Q: What does r2SCAN give for Sn3HfSSe7 (Cm) (remark: doubtful: it includes the strain energy of another functional's geometry)?
A: The enthalpy of formation is -0.70 eV atom⁻¹.

Task: estimate the SevenNet-l3i5 (machine-learned potential) result for MgInSnPb (P4mm) (remark: doubtful: it relaxed to a cell whose proportions differ from the given one's by over 8%).
Answer: c44 1.82 GPa, VRH Poisson's ratio 0.463, longitudinal acoustic velocity (polycrystalline average) 2.464 km/s, polycrystalline transverse sound velocity 0.649 km/s and elastic Debye temperature θD 73.34 K